Computed values

DFT (PBEsol) gives Nb₂VCN₂ (space group P-3m1) (on the lattice of TaNb2CN2) a DOS within ~0.2 eV of EF of 0.654 states/eV per atom, a spin polarisation near the Fermi level of 13.31 % and a highest spin moment of any atom of 0.386 Bohr magnetons.